DFT results

crystal  symmetry  case  functional  result
half-Heusler SnPtTh  -  (1 0 0) slab, half a layer of Pt termination above ThSn  r2SCAN meta-GGA  outward shift δz of outer Pt atoms with respect to mid-slab -0.67 angstrom
NiNbB<sub>2</sub>  #62  (1 0 1) slab, 2 Ni termination above 2 B  r2SCAN meta-GGA  outward shift δz of outer Ni atoms with respect to mid-slab -0.07 angstrom